Relaxed structures from a DFT study of these cases:
- the reaction C4H10N* → C4H9N + H* at a full inhibitor layer of butylamine (bound by BuNH2 → C4H10N* + ½ H2; 5.6 per nm²) on bare TiN(100)
- the reaction C4H10N* → C4H8 + NH2* at a full inhibitor layer of butylamine (bound by BuNH2 → C4H10N* + ½ H2; 5.6 per nm²) on bare TiN(100)

They can include metastable forms and reference structures, such as a clean host or a free molecule. Learned potentials proposed many of the starting structures, and made any amorphous part.

A slab (C36H91N89Ti80), relaxed in r2SCAN+rVV10 with the first 80 atoms held:
296
Lattice="13.3585 0 0 0 13.3585 0 0 0 30" pbc="T T F"
N 0 0 6
N 6.679 0 6
Ti 4.676 0.668 6
Ti 11.355 0.668 6
N 2.672 1.336 6
N 9.351 1.336 6
Ti 0.668 2.004 6
Ti 7.347 2.004 6
N 5.343 2.672 6
N 12.023 2.672 6
Ti 3.34 3.34 6
Ti 10.019 3.34 6
N 1.336 4.008 6
N 8.015 4.008 6
Ti 6.011 4.676 6
Ti 12.691 4.676 6
N 4.008 5.343 6
N 10.687 5.343 6
Ti 2.004 6.011 6
Ti 8.683 6.011 6
N 0 6.679 6
N 6.679 6.679 6
Ti 4.676 7.347 6
Ti 11.355 7.347 6
N 2.672 8.015 6
N 9.351 8.015 6
Ti 0.668 8.683 6
Ti 7.347 8.683 6
N 5.343 9.351 6
N 12.023 9.351 6
Ti 3.34 10.019 6
Ti 10.019 10.019 6
N 1.336 10.687 6
N 8.015 10.687 6
Ti 6.011 11.355 6
Ti 12.691 11.355 6
N 4.008 12.023 6
N 10.687 12.023 6
Ti 2.004 12.691 6
Ti 8.683 12.691 6
Ti 0 0 8.112
Ti 6.679 0 8.112
N 4.676 0.668 8.112
N 11.355 0.668 8.112
Ti 2.672 1.336 8.112
Ti 9.351 1.336 8.112
N 0.668 2.004 8.112
N 7.347 2.004 8.112
Ti 5.343 2.672 8.112
Ti 12.023 2.672 8.112
N 3.34 3.34 8.112
N 10.019 3.34 8.112
Ti 1.336 4.008 8.112
Ti 8.015 4.008 8.112
N 6.011 4.676 8.112
N 12.691 4.676 8.112
Ti 4.008 5.343 8.112
Ti 10.687 5.343 8.112
N 2.004 6.011 8.112
N 8.683 6.011 8.112
Ti 0 6.679 8.112
Ti 6.679 6.679 8.112
N 4.676 7.347 8.112
N 11.355 7.347 8.112
Ti 2.672 8.015 8.112
Ti 9.351 8.015 8.112
N 0.668 8.683 8.112
N 7.347 8.683 8.112
Ti 5.343 9.351 8.112
Ti 12.023 9.351 8.112
N 3.34 10.019 8.112
N 10.019 10.019 8.112
Ti 1.336 10.687 8.112
Ti 8.015 10.687 8.112
N 6.011 11.355 8.112
N 12.691 11.355 8.112
Ti 4.008 12.023 8.112
Ti 10.687 12.023 8.112
N 2.004 12.691 8.112
N 8.683 12.691 8.112
N 0 -0.001 10.237
Ti 4.668 0.673 10.236
Ti 11.354 0.668 10.226
N 9.353 1.341 10.231
Ti 0.666 2.004 10.23
Ti 7.336 1.966 10.216
N 5.346 2.673 10.232
Ti 3.344 3.33 10.233
Ti 10.063 3.352 10.221
N 1.331 4.009 10.241
Ti 5.972 4.693 10.219
Ti 12.665 4.684 10.244
N 10.686 5.344 10.238
Ti 2.007 6.008 10.235
Ti 8.723 6.044 10.225
N 6.684 6.679 10.235
Ti 11.358 7.316 10.247
Ti 4.67 7.357 10.228
N 2.666 8.016 10.238
N 9.354 8.019 10.25
Ti 0.663 8.683 10.236
Ti 7.333 8.688 10.223
N 12.02 9.345 10.241
Ti 3.335 10.019 10.233
Ti 10.016 10.004 10.232
N 8.014 10.687 10.233
Ti 6.01 11.364 10.231
Ti 12.686 11.357 10.236
N 4.005 12.023 10.24
Ti 2.003 12.689 10.233
Ti 8.693 12.683 10.226
N 2.671 1.335 10.253
N 12.029 2.672 10.254
N 8.016 4.012 10.255
N 4 5.345 10.255
N 0.002 6.675 10.253
N 5.34 9.356 10.25
N 1.332 10.687 10.257
N 10.687 12.019 10.252
N 6.678 13.353 10.254
Ti 9.346 1.339 12.213
Ti 5.347 2.673 12.221
Ti 1.338 4.001 12.221
Ti 8.012 4.012 12.219
Ti 6.674 6.686 12.218
Ti 2.669 8.016 12.223
Ti 12.019 9.348 12.225
Ti 8.006 10.686 12.217
Ti 4.007 12.021 12.225
Ti 0.001 13.356 12.222
N 4.682 0.668 12.327
N 11.355 0.673 12.315
N 0.683 2 12.306
N 7.357 2.019 12.317
N 3.339 3.337 12.34
N 9.999 3.33 12.335
N 6.028 4.676 12.344
N 12.696 4.653 12.347
N 2.005 6.008 12.323
N 11.374 7.349 12.304
N 4.673 7.355 12.335
N 0.665 8.679 12.341
N 7.342 8.689 12.292
N 3.34 10.019 12.321
N 10.008 10.01 12.323
N 6.009 11.36 12.34
N 12.675 11.356 12.347
N 2.002 12.692 12.342
N 8.686 12.687 12.317
Ti 10.68 5.328 12.412
N 8.663 6.019 12.358
Ti 6.683 0.013 12.574
Ti 2.674 1.341 12.597
Ti 12.024 2.651 12.607
Ti 4.016 5.347 12.581
Ti 0.007 6.682 12.616
Ti 9.332 8.025 12.577
Ti 5.342 9.349 12.583
Ti 1.335 10.69 12.592
Ti 10.68 12.034 12.583
H 10.676 5.361 14.191
N 6.829 0.16 14.499
N 2.721 1.334 14.521
N 12.088 2.46 14.509
N 4.085 5.365 14.505
N 0.062 6.656 14.524
N 9.493 8.035 14.483
N 5.478 9.342 14.496
N 1.39 10.676 14.512
N 10.613 12.088 14.51
H 8.764 0.91 14.61
H 7.118 10.601 14.711
H 7.11 2.854 14.811
H 9.354 7.091 14.843
H 10.76 9.657 14.753
H 11.529 1.721 14.926
H 12.623 6.166 14.931
H 5.771 6.533 14.863
H 9.706 11.886 14.926
H 2.011 0.782 14.995
H 4.339 2.566 14.952
H 0.164 3.881 14.994
H 3.353 4.88 15.015
H 1.742 7.766 15.037
H 4.837 8.776 15.044
H 0.659 10.152 14.985
H 3.054 11.843 14.952
H 12.434 12.896 15.11
H 6.063 13.239 15.104
C 7.849 0.871 15.229
H 11.452 8.087 15.208
C 10.537 8.698 15.239
C 6.518 9.907 15.323
C 5.119 5.825 15.401
C 3.697 1.832 15.461
H 9.508 3.054 15.493
C 12.95 3.081 15.487
C 1.019 7.083 15.512
C 2.396 11.113 15.451
C 11.61 12.299 15.532
C 7.502 2.292 15.671
H 5.772 4.996 15.722
H 7.224 9.138 15.672
H 4.374 1.029 15.803
H 3.055 10.282 15.753
H 0.335 2.36 15.862
H 1.619 6.234 15.883
H 12.077 11.35 15.851
H 8.117 5.057 15.979
H 8.163 0.311 16.124
H 5.343 11.51 16.111
C 8.72 2.993 16.256
H 11.558 4.49 16.315
H 3.938 7.366 16.328
H 6.69 2.256 16.407
H 2.483 3.355 16.382
H 13.238 8.697 16.377
H 1.217 12.635 16.41
H 10.539 0.562 16.454
C 5.976 10.704 16.502
C 4.57 6.525 16.641
C 3.076 2.485 16.692
C 12.2 3.677 16.675
C 0.384 7.782 16.711
C 10.181 8.972 16.7
H 9.378 9.716 16.749
H 7.871 11.673 16.743
C 1.801 11.753 16.7
C 8.432 4.387 16.785
C 11.045 12.999 16.764
H 8.818 7.347 17.035
H 2.359 1.781 17.136
H 9.123 2.374 17.068
H 11.527 2.913 17.085
H 12.949 7.137 17.113
H 6.308 7.712 17.084
H 5.312 10.065 17.097
H 1.08 11.05 17.138
H 9.317 4.827 17.247
H 3.897 5.832 17.164
H 11.055 9.419 17.194
H 10.264 12.358 17.198
H 4.812 3.597 17.306
H 10.501 6.926 17.252
H 3.556 12.834 17.314
H 12.825 0.652 17.408
H 0.481 4.891 17.363
C 9.763 7.715 17.448
H 2.136 8.801 17.431
C 7.076 11.277 17.385
H 7.635 4.366 17.534
C 5.647 7.009 17.603
C 4.094 2.895 17.746
H 6.18 13.216 17.744
C 13.133 4.161 17.777
C 1.371 8.117 17.82
C 2.836 12.131 17.75
C 12.082 13.322 17.829
H 6.279 6.163 17.895
H 4.676 2.014 18.046
H 7.533 10.469 17.967
H 3.414 11.24 18.021
H 0.385 3.319 18.126
H 1.903 7.207 18.12
H 12.629 12.411 18.096
C 6.585 12.376 18.317
H 11.798 5.639 18.644
H 4.43 8.515 18.588
H 2.854 4.399 18.702
H 1.641 0.276 18.767
H 10.912 1.486 18.839
C 5.067 7.666 18.85
H 0.138 9.639 18.76
C 9.614 7.926 18.947
H 7.39 12.762 18.947
C 3.445 3.52 18.974
C 12.392 4.775 18.957
C 0.691 8.736 19.034
H 5.789 12.014 18.972
C 2.22 12.738 19.004
C 11.467 0.575 19.08
H 8.864 8.692 19.161
H 11.704 4.052 19.403
H 4.451 6.959 19.412
H 10.556 8.257 19.393
H 2.769 2.812 19.46
H 9.308 7.008 19.455
H 5.853 8.028 19.515
H 13.333 8.036 19.473
H 1.542 12.031 19.488
H 10.768 13.238 19.55
H 4.19 3.831 19.71
H 13.079 5.108 19.738
H 2.986 13.019 19.73
H 12.229 0.834 19.818
H 1.412 9.008 19.808

A slab (C36H92N90Ti80), relaxed in r2SCAN+rVV10 with the first 80 atoms held:
298
Lattice="13.3585 0 0 0 13.3585 0 0 0 30" pbc="T T F"
N 0 0 6
N 6.679 0 6
Ti 4.676 0.668 6
Ti 11.355 0.668 6
N 2.672 1.336 6
N 9.351 1.336 6
Ti 0.668 2.004 6
Ti 7.347 2.004 6
N 5.343 2.672 6
N 12.023 2.672 6
Ti 3.34 3.34 6
Ti 10.019 3.34 6
N 1.336 4.008 6
N 8.015 4.008 6
Ti 6.011 4.676 6
Ti 12.691 4.676 6
N 4.008 5.343 6
N 10.687 5.343 6
Ti 2.004 6.011 6
Ti 8.683 6.011 6
N 0 6.679 6
N 6.679 6.679 6
Ti 4.676 7.347 6
Ti 11.355 7.347 6
N 2.672 8.015 6
N 9.351 8.015 6
Ti 0.668 8.683 6
Ti 7.347 8.683 6
N 5.343 9.351 6
N 12.023 9.351 6
Ti 3.34 10.019 6
Ti 10.019 10.019 6
N 1.336 10.687 6
N 8.015 10.687 6
Ti 6.011 11.355 6
Ti 12.691 11.355 6
N 4.008 12.023 6
N 10.687 12.023 6
Ti 2.004 12.691 6
Ti 8.683 12.691 6
Ti 0 0 8.112
Ti 6.679 0 8.112
N 4.676 0.668 8.112
N 11.355 0.668 8.112
Ti 2.672 1.336 8.112
Ti 9.351 1.336 8.112
N 0.668 2.004 8.112
N 7.347 2.004 8.112
Ti 5.343 2.672 8.112
Ti 12.023 2.672 8.112
N 3.34 3.34 8.112
N 10.019 3.34 8.112
Ti 1.336 4.008 8.112
Ti 8.015 4.008 8.112
N 6.011 4.676 8.112
N 12.691 4.676 8.112
Ti 4.008 5.343 8.112
Ti 10.687 5.343 8.112
N 2.004 6.011 8.112
N 8.683 6.011 8.112
Ti 0 6.679 8.112
Ti 6.679 6.679 8.112
N 4.676 7.347 8.112
N 11.355 7.347 8.112
Ti 2.672 8.015 8.112
Ti 9.351 8.015 8.112
N 0.668 8.683 8.112
N 7.347 8.683 8.112
Ti 5.343 9.351 8.112
Ti 12.023 9.351 8.112
N 3.34 10.019 8.112
N 10.019 10.019 8.112
Ti 1.336 10.687 8.112
Ti 8.015 10.687 8.112
N 6.011 11.355 8.112
N 12.691 11.355 8.112
Ti 4.008 12.023 8.112
Ti 10.687 12.023 8.112
N 2.004 12.691 8.112
N 8.683 12.691 8.112
N 0 0 10.238
Ti 4.671 0.669 10.232
Ti 11.358 0.678 10.227
N 9.351 1.336 10.234
Ti 0.669 2.005 10.233
Ti 7.343 1.999 10.234
N 5.343 2.671 10.235
Ti 3.34 3.343 10.232
Ti 10.015 3.34 10.233
N 1.336 4.008 10.236
Ti 6.015 4.673 10.233
Ti 12.691 4.676 10.231
N 10.686 5.342 10.236
Ti 2.002 6.012 10.23
Ti 8.683 6.012 10.233
N 6.678 6.678 10.235
Ti 4.673 7.346 10.232
Ti 11.355 7.344 10.231
N 2.671 8.017 10.236
N 9.349 8.011 10.249
Ti 0.666 8.684 10.233
Ti 7.343 8.681 10.229
N 12.022 9.351 10.236
Ti 3.338 10.021 10.235
Ti 10.017 10.009 10.226
N 8.014 10.684 10.234
Ti 6.013 11.36 10.233
Ti 12.683 11.356 10.235
N 4.007 12.023 10.239
N 10.688 12.022 10.249
Ti 2.004 12.69 10.235
Ti 8.691 12.685 10.22
N 6.68 -0.001 10.254
N 2.671 1.337 10.253
N 12.024 2.675 10.251
N 8.015 4.005 10.255
N 4.008 5.343 10.252
N 0 6.679 10.251
N 5.342 9.353 10.255
N 1.332 10.688 10.256
Ti 13.352 0.002 12.222
Ti 9.355 1.335 12.217
Ti 5.34 2.667 12.218
Ti 1.336 4.009 12.219
Ti 10.685 5.341 12.22
Ti 6.679 6.676 12.22
Ti 2.667 8.013 12.22
Ti 12.014 9.348 12.219
Ti 8.016 10.675 12.215
Ti 4.011 12.027 12.227
N 4.678 0.669 12.304
N 11.362 0.682 12.312
N 0.673 2.004 12.322
N 7.343 1.993 12.346
N 3.34 3.342 12.338
N 10.02 3.337 12.326
N 6.019 4.671 12.319
N 12.689 4.677 12.336
N 2.005 6.012 12.314
N 8.681 6.01 12.343
N 4.672 7.345 12.336
N 11.356 7.345 12.312
N 0.662 8.681 12.336
N 7.346 8.679 12.315
N 3.336 10.019 12.323
N 10.015 10.006 12.321
N 12.665 11.359 12.346
N 2 12.691 12.341
N 8.693 12.679 12.284
N 6.019 11.366 12.358
Ti 2.673 1.339 12.582
Ti 12.028 2.678 12.59
Ti 8.018 4.005 12.595
Ti 4.009 5.351 12.582
Ti 0.001 6.685 12.585
Ti 9.349 8.019 12.586
Ti 5.34 9.352 12.576
Ti 1.334 10.693 12.582
Ti 10.668 12.034 12.564
Ti 6.694 13.355 12.579
N 6.811 0.033 14.516
N 2.781 1.329 14.506
N 12.096 2.673 14.515
N 8.058 3.978 14.528
N 4.071 5.353 14.506
N 0.049 6.673 14.509
N 9.41 8.029 14.505
N 5.379 9.351 14.501
N 1.331 10.685 14.507
N 10.492 12.208 14.477
H 4.473 2.488 14.842
H 9.542 12.237 14.84
H 0.437 3.794 14.94
H 5.667 6.623 14.907
H 11.009 9.295 14.907
H 7.065 10.501 14.884
H 2.094 0.78 15.015
H 7.142 0.829 15.048
H 11.365 2.152 14.992
H 7.285 3.517 15.002
H 3.397 4.766 14.989
H 9.765 5.08 14.966
H 12.712 6.095 14.973
H 8.725 7.456 14.99
H 1.675 7.888 14.952
H 4.639 8.854 14.989
H 0.587 10.159 14.959
H 2.967 11.868 14.99
H 6.434 12.697 15.147
H 12.235 13.204 15.059
C 3.846 1.758 15.381
C 13.117 3.089 15.447
C 5.057 5.867 15.427
C 10.392 8.546 15.43
C 6.37 9.84 15.425
C 9.06 4.405 15.477
C 1.034 7.145 15.452
C 2.288 11.152 15.477
C 11.466 12.537 15.488
H 4.521 0.924 15.636
H 5.762 5.081 15.739
H 0.395 2.241 15.755
H 9.67 3.557 15.831
H 1.709 6.332 15.764
H 11.086 7.754 15.751
H 6.999 9.024 15.814
H 2.933 10.331 15.834
H 12.016 11.642 15.823
H 5.181 11.448 16.22
H 10.328 0.773 16.378
H 2.754 3.295 16.42
H 11.994 4.655 16.406
H 7.911 5.998 16.356
H 3.853 7.375 16.381
H 13.206 8.67 16.402
H 9.258 10.117 16.353
H 1.082 12.707 16.357
C 5.769 10.604 16.601
C 3.347 2.407 16.666
C 12.551 3.756 16.697
C 8.479 5.122 16.691
C 4.446 6.501 16.673
C 0.417 7.78 16.695
C 9.771 9.201 16.661
C 1.639 11.82 16.686
C 10.84 13.213 16.701
H 11.809 3.08 17.144
H 5.141 3.491 17.15
H 3.73 5.789 17.108
H 13.038 7.08 17.111
H 8.996 8.53 17.056
H 5.047 9.95 17.11
H 0.886 11.135 17.1
H 7.557 11.694 17.083
H 10.053 12.556 17.096
H 2.653 1.714 17.161
H 7.746 4.458 17.171
H 10.243 6.22 17.241
H 0.977 4.792 17.304
H 6.205 7.574 17.288
H 12.621 0.827 17.406
H 2.173 8.83 17.355
H 11.557 10.163 17.375
H 3.4 12.856 17.35
C 4.466 2.773 17.632
C 6.807 11.085 17.604
C 0.244 4.103 17.741
C 9.527 5.537 17.715
C 5.472 6.887 17.729
C 11.836 0.173 17.806
H 5.068 1.881 17.84
C 1.432 8.136 17.772
C 10.776 9.499 17.765
C 2.637 12.191 17.773
H 0.802 3.197 18.005
H 10.104 4.657 18.015
H 6.035 5.994 18.021
H 11.284 8.569 18.045
H 7.346 10.22 18.002
H 1.987 7.235 18.051
H 3.172 11.288 18.089
H 12.34 12.608 18.112
H 5.697 12.78 18.379
H 1.46 0.404 18.704
H 10.677 1.754 18.737
H 8.363 7.093 18.69
H 4.304 8.431 18.717
H 3.342 4.25 18.759
H 12.452 5.629 18.775
H 0.261 9.666 18.78
H 9.647 11.064 18.765
C 6.207 11.888 18.75
C 3.944 3.355 18.94
C 11.187 0.828 19.017
C 13.01 4.717 19.003
C 8.933 6.198 18.952
C 4.857 7.523 18.969
C 0.805 8.749 19.018
C 10.149 10.123 19.004
C 1.992 12.849 18.985
H 5.472 11.295 19.301
H 9.403 9.456 19.443
H 10.441 0.166 19.465
H 3.307 2.633 19.459
H 12.316 4.023 19.485
H 8.251 5.518 19.47
H 4.157 6.838 19.454
H 0.095 8.057 19.479
H 1.265 12.18 19.452
H 6.974 12.21 19.458
H 4.757 3.631 19.614
H 0.427 4.972 19.728
H 9.711 6.493 19.659
H 5.623 7.79 19.7
H 2.736 13.113 19.739
H 11.923 1.071 19.786
H 1.564 8.995 19.764
H 10.901 10.331 19.77
